Simulation summary

With GGA-PBEsol, we obtain for InGa₂Al₂As₅ in Imm2 (remark: without LO-TO splitting) a highest phonon wavenumber at q = 0 (without LO–TO splitting) of 374 cm-1.